First-principles data

HSE06@PBE gives Ta2AgKO6 (P4/mmm) (m/n superlattice, m = 2, n = 2) a calculated electronic band gap of 3.86 eV.

PBE0 predicts that Al3InP4 (Amm2) has a calculated electronic band gap of 2.83 eV.